Mn2VGa in Fm-3m, No. 225
functional: r2SCAN meta-GGA
ΔEf: -0.31 eV atom⁻¹

chalcopyrite BeSnAs2, temperature: 900, bands: hse06, carriers: holes, doping: 19
functional: phonons at Γ and the response to a field (r2SCAN+rVV10)
εs (AMSET input): 13.2
effective energy of the polar optical phonons: 28 meV